Computed values

OH-terminated α-cristobalite SiO2(101) with 4.9 single Si-OH groups per nm², band of the Si-O stretch of OH bonded to Si (mixed with the motion of the slab's own bonds; one mode per cell) at the reacting site after the step O-H* + InMe3 → O-InMe2* + CH4, cell area 1.6 nm² | rev-vdW-DF2 (remark: the product may have lower forms) | mean length of the bonds involved in the stretch: 1.642 Å
acidic hydrolysis of SiCl2(OH)-Cl with H3O⁺ in aqueous solution (Si–Cl bond scission), 3 additional explicit H₂O, etchant at 1 mol L⁻¹, associative reaction path | ωB97M-V/SMD//B3LYP-D4 (remark: this method missed its lab check; in ωB97M-V/SMD it lies below a neighboring minimum, so is no barrier from that side; probably too high, as the hydronium must stay beside the bond) | free energy of the hydrogen-transfer transition state TS2 with respect to the isolated reactants at 25 °C: 66.4 kJ mol⁻¹
gas-phase reaction Zr(NEt2)4 + HF → ZrF(NEt2)3 + HNEt2 | ωB97M(2)//PBE0-D3(BJ) (remark: not checked against measurements; the reactants first form a complex; the barrier from the reactants' complex may be much higher) | one-step enthalpic barrier at 298 K, measured from the isolated reactants: -40.4 kJ mol⁻¹
gas-phase reaction TiClBr3⁻ → TiClBr2 + Br⁻ | ωB97M-V//ωB97X-D3(BJ) (remark: not checked against measurements; unsure, as CCSD(T) disagrees) | 0 K dissociation energy: 2.86 eV